* orthorhombic Nb1 P1 Rh1 in No. 62, O_i: r²SCAN Eb of one added O atom 0.35 eV, change in cell volume induced by one extra oxygen atom 9.0 Å3, total magnetic moment of the cell with one extra O atom relative to the pristine cell 0.00 μB
* tetragonal Rh4 Ta1 Zn3 in No. 123, O_i: r²SCAN Eb of one added O atom -0.16 eV, change in cell volume induced by one extra oxygen atom 10.3 Å3, total magnetic moment of the cell with one extra O atom relative to the pristine cell 0.00 μB
* monoclinic As2 Ni3 Sc1 in No. 12, O_i: r²SCAN Eb of one added O atom 1.54 eV, change in cell volume induced by one extra oxygen atom 9.1 Å3, total magnetic moment of the cell with one extra O atom relative to the pristine cell 0.00 μB
* epsilon-Ag3Sn, O_i: r²SCAN Eb of one added O atom 0.65 eV, change in cell volume induced by one extra oxygen atom 13.5 Å3, total magnetic moment of the cell with one extra O atom relative to the pristine cell 0.00 μB
* monoclinic C2 Hf8 O1 in No. 12, O_i: r²SCAN Eb of one added O atom 5.74 eV, change in cell volume induced by one extra oxygen atom 1.9 Å3, total magnetic moment of the cell with one extra O atom relative to the pristine cell 0.00 μB
* tetragonal Al2 Mg1 Sc1 in No. 123, O_i: BEEF-vdW Eb of one added O atom 3.53 eV, change in cell volume induced by one extra oxygen atom 5.0 Å3, total magnetic moment of the cell with one extra O atom relative to the pristine cell 0.00 μB
* rhombohedral C3 Ga2 Zr5 in No. 166, O_i: GGA-PBEsol Eb of one added O atom 3.59 eV, change in cell volume induced by one extra oxygen atom 6.6 Å3, total magnetic moment of the cell with one extra O atom relative to the pristine cell 0.00 μB
* rhombohedral Ca1 Gd1 O2 in No. 166, O_i: r²SCAN Eb of one added O atom 4.00 eV, change in cell volume induced by one extra oxygen atom 17.2 Å3, total magnetic moment of the cell with one extra O atom relative to the pristine cell 0.17 μB
* MgHf3N4 in Pm-3m, interstitial O: r²SCAN Eb of one added O atom 0.44 eV, change in cell volume induced by one extra oxygen atom 11.2 Å3, total magnetic moment of the cell with one extra O atom relative to the pristine cell 0.00 μB
* tetragonal Ir3 Mo1 Ti4 in No. 139, O_i: r²SCAN (remark: sensitive to the k-mesh) Eb of one added O atom 2.12 eV
* rhombohedral ordered In0.5Ga0.5O in No. 166, O_i: r²SCAN Eb of one added O atom 1.32 eV, change in cell volume induced by one extra oxygen atom 8.1 Å3, total magnetic moment of the cell with one extra O atom relative to the pristine cell 0.00 μB
* monoclinic N7 Zr8 in No. 12, O_i: r²SCAN Eb of one added O atom 4.93 eV, change in cell volume induced by one extra oxygen atom -0.1 Å3, total magnetic moment of the cell with one extra O atom relative to the pristine cell 0.00 μB
* Cd2ZnSe2S in Cmc21, interstitial O: r2SCAN+rVV10 Eb of one added O atom 0.14 eV, change in cell volume induced by one extra oxygen atom 9.4 Å3, total magnetic moment of the cell with one extra O atom relative to the pristine cell 0.00 μB
* monoclinic Mg3 Se1 Te2 in No. 9, O_i: r2SCAN+rVV10 Eb of one added O atom 1.29 eV, change in cell volume induced by one extra oxygen atom 3.1 Å3, total magnetic moment of the cell with one extra O atom relative to the pristine cell 0.00 μB
* ScHf3N4 in Pm-3m, interstitial O: r²SCAN (remark: sensitive to the k-mesh) Eb of one added O atom 0.80 eV
* orthorhombic ordered In0.5Ga0.5N in No. 26, O_i: r²SCAN Eb of one added O atom -0.42 eV, change in cell volume induced by one extra oxygen atom 9.4 Å3, total magnetic moment of the cell with one extra O atom relative to the pristine cell 0.00 μB
* Ta3Ru5B2 in P4/mbm, interstitial O: GGA-PBEsol Eb of one added O atom 0.60 eV, change in cell volume induced by one extra oxygen atom 7.7 Å3, total magnetic moment of the cell with one extra O atom relative to the pristine cell 0.00 μB
* monoclinic Ge1 Pt1 Y2 in No. 11, O_i: r²SCAN Eb of one added O atom 4.02 eV, change in cell volume induced by one extra oxygen atom 8.8 Å3, total magnetic moment of the cell with one extra O atom relative to the pristine cell 0.00 μB
* rhombohedral N8 Sc3 Zr5 in No. 166, O_i: r²SCAN Eb of one added O atom 0.71 eV, change in cell volume induced by one extra oxygen atom 12.0 Å3, total magnetic moment of the cell with one extra O atom relative to the pristine cell 0.00 μB
* orthorhombic ScO (scandium(II) oxide) in No. 59, O_i: r²SCAN Eb of one added O atom 6.16 eV, change in cell volume induced by one extra oxygen atom 8.4 Å3, total magnetic moment of the cell with one extra O atom relative to the pristine cell 0.53 μB
* orthorhombic gadolinium molybdate, O_i: r²SCAN Eb of one added O atom -1.16 eV, change in cell volume induced by one extra oxygen atom 3.7 Å3, total magnetic moment of the cell with one extra O atom relative to the pristine cell 0.00 μB
* triclinic Ag4 Al2 Zn3 in No. 2, O_i: r²SCAN Eb of one added O atom 2.81 eV, change in cell volume induced by one extra oxygen atom 11.4 Å3, total magnetic moment of the cell with one extra O atom relative to the pristine cell 0.00 μB
* rhombohedral ordered ZnTe0.25Se0.75 in No. 160, O_i: r²SCAN Eb of one added O atom 0.29 eV, change in cell volume induced by one extra oxygen atom 12.2 Å3, total magnetic moment of the cell with one extra O atom relative to the pristine cell 0.00 μB
* MnFe3Si4 in R3, interstitial O: r²SCAN Eb of one added O atom 0.09 eV, change in cell volume induced by one extra oxygen atom 13.7 Å3, total magnetic moment of the cell with one extra O atom relative to the pristine cell 0.82 μB